DFT results

* amorphous SiO2 with 4.1 OH per nm², band of the N-C stretch of CH2 bonded to C and N (mixed with the N-C stretch of CH3 bonded to N; the higher in wavenumber of 2 such; one mode per cell) at the reacting site before the step (O)2Hf(NEtMe)2* + H2O → (O)2Hf(NEtMe)(OH)* + HNEtMe (earlier: Hf(NEtMe)4 binds at O-H and loses NEtMe as HNEtMe, then the grafted group loses NEtMe as HNEtMe to another O-H), 1.5 nm² cell: DFT-PBEsol (remark: not checked against measurements; one small patch, and a learned potential made the glass) infrared intensity (per cell, field normal to the surface) 0.8 km/mol